Simulation summary

formula & space group & case & method & result \\
\hline
LaPtGe & I4$_1$md & (1 1 0) face, 6.0 Å thick & GGA-PBE & density of electronic states g(E) within roughly 0.2 eV on either side of the Fermi level 0.686 states/eV per atom \\
ordered Hf$_{0.25}$Zr$_{0.75}$ & P6$_3$/mmc & (0001) face, 10.2 Å thick & GGA-PBEsol & density of electronic states g(E) within roughly 0.2 eV on either side of the Fermi level 1.453 states/eV per atom \\
Th$_2$Ag & I4/mcm & (1 0 1) face, 9.1 Å thick & GGA-PBEsol & density of electronic states g(E) within roughly 0.2 eV on either side of the Fermi level 1.360 states/eV per atom \\
HfTaN$_2$ & P-6m2 & - & GGA-PBE & density of electronic states g(E) within roughly 0.2 eV on either side of the Fermi level 0.332 states/eV per atom; average Fermi velocity 4.838 10⁵ m/s \\
Ga$_2$Cu & Fm-3m & - & PW91 & density of electronic states g(E) within roughly 0.2 eV on either side of the Fermi level 0.310 states/eV per atom; average Fermi velocity 12.42 10⁵ m/s \\
rhenium ditelluride & Pa-3 & (1 1 0) face, 6.9 Å thick & GGA-PBEsol & density of electronic states g(E) within roughly 0.2 eV on either side of the Fermi level 1.061 states/eV per atom \\
TiSnSe4 & P2/m & sheet, 1 layer & r²SCAN & density of electronic states g(E) within roughly 0.2 eV on either side of the Fermi level 0.184 states/eV per atom \\
Hf$_2$TiC$_3$ & P-3m1 & (10-10) face, 5.5 Å thick & LDA & density of electronic states g(E) within roughly 0.2 eV on either side of the Fermi level 0.526 states/eV per atom \\